Computed values

| formula | symmetry | theory | result |
|---|---|---|---|
| Mg2 P6 Pd21 | Fm$\bar{3}$m | r2SCAN meta-GGA | absorption of a small sphere in water (400 to 700 nm) 21 μm²/μm³; absorption of a small sphere in water (700 to 1350 nm) 4.4 μm²/μm³ |
| B1 Ge1 Mo2 | P6$_{3}$/mmc | r2SCAN meta-GGA | volume 13.5 Å³/atom |
| Y2S2BrCl | Pmm2 | r2SCAN+rVV10 shifted to the HSE06 gap | onset of direct absorption at 1 per μm 4.30 eV; calculated onset above band gap 0.42 eV; onset of direct absorption at 10 per μm 4.41 eV; direct absorption at 589 nm 0.00 per μm; efficiency of an ideal solar cell 0.5 μm thick by direct absorption 0.0 % |
| In9 La2 Mg1 | P4/mmm | r2SCAN meta-GGA | permittivity at 633 nm (ε1) -26; permittivity at 633 nm (ε2) 23 |